crystal	space group	system	method	remark	result
H/Ge(001)-(2×1), H-covered everywhere but the reaction site	-	reaction PH2C(CH3)3(g) → PHC(CH3)3* + H* (dissociative adsorption) at the two atoms of one dimer (bare Ge and bare Ge), lateral cell area of 2.56 nm²	transition-state theory on r2SCAN+rVV10	this method missed its lab check on barriers	log10 of the rate constant of crossing the barrier in s⁻¹ (from the adsorbed state, 300 °C) 6.4; log10 of the rate constant of crossing the barrier in s⁻¹ (from the adsorbed state, 400 °C) 7.4; log10 of the rate constant of crossing the barrier in s⁻¹ (from the adsorbed state, 500 °C) 8.1
alpha-aluminium oxide	-	nitrogen in an interstitial position (N<sub>i</sub>), charge 0, spin 1/2, about C1 symmetry, nucleus: N with 1 O at 1.31 Å and 3 Al at 1.87 to 2.04 Å, part of the defect and with the most spin	r2SCAN on HSE06 geometries	in a test radical the isotropic part was over 25% off the all-electron value	isotropic ¹⁴N hyperfine coupling a 26.5 MHz; axial ¹⁴N hyperfine coupling b (A∥ = a + 2b) 27.1 MHz
protonolysis reaction TaCl5 + (CH3)2NNH2 → Ta(CH3N(CH3)NH)Cl4 + HCl in the gas phase	-	-	transition-state theory with Eckart tunneling on PW6B95-D3(BJ)//ωB97X-D3(BJ)	the same calculation in ωB97M-V missed its lab check on rates	log10 of the rate constant in cm³ molecule⁻¹ s⁻¹ (100 °C, high-pressure limit) -15.0; log10 of the rate constant in cm³ molecule⁻¹ s⁻¹ (200 °C, high-pressure limit) -15.0; log10 of the rate constant in cm³ molecule⁻¹ s⁻¹ (300 °C, high-pressure limit) -15.0; log10 of the rate constant in cm³ molecule⁻¹ s⁻¹ (400 °C, high-pressure limit) -15.0
the aqueous equilibrium C7H5O3⁻ ⇌ C7H4O3²⁻ + H⁺	-	ligand, in any protonation state: salicylate	ωB97M-V/SMD//B3LYP-D4 with no outer waters and a literature proton hydration energy	this method missed its lab check; the method's mean absolute error on like measurements is 3.0 log units	pKa at 25 °C 19.9; standard Gibbs energy of reaction at 25 °C 113.7 kJ/mol
amorphous HfO2 with 6.7 F per nm²	-	reaction Hf* + F* + Ga(NMe2)3(g) → Hf(NMe2)* + GaF(NMe2)2(g) at a top Hf atom (originally bonded to 5 F and 1 O), 1.19 nm² cell	HSE06-D3(BJ)//r2SCAN+rVV10	not checked against measurements; one patch of a glass that a learned potential made; the surface is metastable, as it has a lower form	reaction energy of the ligand's uptake -0.03 eV
gas-phase dissociative ionization e⁻ + InMe2(NHtBu) → InMe(NHtBu)⁺ + CH3 + 2 e⁻	-	-	PBE0-D3(BJ)//ωB97X-D3(BJ)	not checked against measurements	thermochemical threshold energy at 0 K 8.45 eV
one added water molecule (whole or as two hydroxyls) in amorphous Ga-Zn oxide (Ga:Zn = 1:5)	-	at a site beside a void where it rests at charge 0 as two hydroxyls, with O bonded to Zn at 2.01 Å, Zn at 2.05 Å, Zn at 2.09 Å, and O bonded to Ga at 1.94 Å, Zn at 2.07 Å, Zn at 2.12 Å	r2SCAN	a learned potential made the glass; not checked against measurements, and a related check on crystals missed; one site in one model; includes a lasting rearrangement of the glass	energy as two hydroxyls less that as the whole molecule -0.38 eV
PF<sub>2</sub>_ads on molybdenum (110)	-	-	rev-vdW-DF2	this method missed its lab check	formation energy (against HF(g), PH3(g) and H2(g)) -2.69 eV
Ga2O3	C2/m	β-gallia-type structure, axes b < c < a, β = 104°, in tension along [101], other stresses relaxed	r2SCAN	-	volume change (at 10.9% tensile strain) 4.1 %; volume change (at 11.7% tensile strain) 4.7 %; volume change (at 12.5% tensile strain) 5.4 %
indium zinc oxide (amorphous, 1 In per 1 Zn)	-	O atom (bonded to 4 In; 3.93 Å from the defect) at an O vacancy holding one H (charge -1; as H on metal; the missing O was bonded to 3 In and 1 Zn; nearest metals In at 1.7 Å, In at 2.3 Å, In at 2.5 Å, In at 2.5 Å and Zn at 3.5 Å)	HSE06 on r2SCAN geometries	such values missed their lab check; a learned potential made the glass; it may ionize in a larger cell; metals trap two of the electrons, and in HSE06 such forms are almost never as stable as charge +1	quadrupole coupling C_Q of ¹⁷O -1.50 MHz
amorphous In-Ga-Zn oxide (In:Ga:Zn = 3:1:2)	-	Ga atom (bonded to 4 O; 3.27 Å from the defect) at an O vacancy holding two H (charge 0; as two H on metals; the missing O was bonded to 2 In and 1 Ga; nearest metals Ga at 1.8 Å, In at 2.1 Å, In at 2.4 Å, Ga at 3.4 Å and Zn at 3.5 Å)	r2SCAN	not checked against measurements; a learned potential made the glass; with the core hole its sign may differ	initial-state Ga 1s binding-energy shift (relative to its element's mean in the defect-free film) -0.03 eV; initial-state Ga 1s binding-energy shift (relative to the same atom without the defect) 0.04 eV
adlayer of EtCp on Si-terminated NiSi2(111)	-	lateral cell area: 1.15 nm²	rev-vdW-DF2	not checked against measurements	mean formation energy per adsorbate (0.9 per nm², against CH4(g) and H2(g)) 6.19 eV; mean formation energy per adsorbate (1.7 per nm², against CH4(g) and H2(g)) 6.23 eV; mean formation energy per adsorbate (2.6 per nm², against CH4(g) and H2(g)) 6.20 eV; mean formation energy per adsorbate (3.5 per nm², against CH4(g) and H2(g)) 6.37 eV; mean formation energy per adsorbate (4.3 per nm², against CH4(g) and H2(g)) 6.61 eV; mean formation energy per adsorbate (5.2 per nm², against CH4(g) and H2(g)) 7.00 eV